Calculated properties

Crystal	Space group	Case	observed	Theory	Remark	Formation energy from the elements [eV per atom]
Ga2PAs	Cm	-	-	DFT-PBEsol	-	-0.34
Zn2Ir2VTiMg2	Pmn21	superlattice, 2/2 stacking	-	DFT-r2SCAN	-	-0.42
AlCu	Pm-3m	-	AlCu (C2/m): formation enthalpy = -9.5 kcal/mol (298 K)	DFT-PBEsol	-	-0.16
Ir2CoSi2	P-3m1	-	-	RPA@r2SCAN	-	-0.49
BaSe2Te	P-421m	-	-	DFT-PBEsol	-	-1.11
ordered Ti3Sn0.5Ge0.5N	Amm2	superlattice, 1/1 stacking	-	DFT-PBEsol	-	-1.19
PtPdV	Pmmm	superlattice, 1/1 stacking	-	DFT-PBEsol	-	-0.45
Co2PtPdCuSi	Pmm2	3 + 3 superlattice	-	MACE-MPA-0 (machine-learned potential)	-	0.02
FeYC2	Cc	-	-	DFT-HSE06	doubtful: it includes the strain energy of another functional's geometry	0.01
ordered CuAl0.5In0.5Br4	C2	superlattice, 1/1 stacking	-	DFT (LDA)	doubtful: it includes the strain energy of another functional's geometry	-0.95
Ni2TiSiGe	I4mm	superlattice, 1/1 stacking	-	MACE-MPA-0 (machine-learned potential)	-	-0.55
ordered Hf2OsAl1.5In1.5	P-3m1	superlattice, 2/2 stacking	-	MS0	-	-0.27
Bi2TaVO8	I-4m2	1 + 1 superlattice	-	DFT (LDA)	doubtful: it includes the strain energy of another functional's geometry	-2.33
PbSnBa2O6	P4/mmm	superlattice, 2/2 stacking	-	DFT (LDA)	doubtful: it includes the strain energy of another functional's geometry	-2.36
Pd2IrFeLa2Sb4	P21/m	superlattice, 2/2 stacking	-	MACE-MPA-0 (machine-learned potential)	-	-0.75
Y4AgAuMg2	P4/nmm	2 + 2 superlattice	-	DFT-r2SCAN	-	-0.33
ordered FrZn0.5Cd0.5As	P-6m2	superlattice, 2/2 stacking	-	PET-MAD-S 1.6 (machine-learned potential)	-	-0.48
TaLuN2	P63/mmc	-	-	DFT (LDA)	doubtful: it includes the strain energy of another functional's geometry	-1.91
LiNbO3-type ZnTiO3	R3c	-	ZnTiO3 (R-3): formation enthalpy = -309.1 kcal/mol, or -2.681 eV/atom (298 K)	SCAN	doubtful: it includes the strain energy of another functional's geometry	-2.69
Ga2Co2Sr	Fddd	-	-	r2SCAN+rVV10	-	-0.14
MgSrPF	P4/nmm	-	-	DFT-r2SCAN	-	-2.30
Sc2GeTe	R-3m	-	-	WC	doubtful: it includes the strain energy of another functional's geometry	-1.10
AuCuRb2C4	P4/mmm	superlattice, 2/2 stacking	-	DFT-PBEsol	-	0.31
ordered Zr0.5Ti0.5MnCoGa	P-4m2	superlattice, 1/1 stacking	-	optB88-vdW	doubtful: it includes the strain energy of another functional's geometry	-0.30